- W3Mo5 [C2]: DFT (r2SCAN) calculated band gap 0.00 eV
- K2NiF4-type Ca2SiO4, -1% biaxial strain parallel to (100): hybrid DFT (HSE06) frequency of the lowest Γ-point optical mode (negative values denote imaginary frequencies) 201.7 cm-1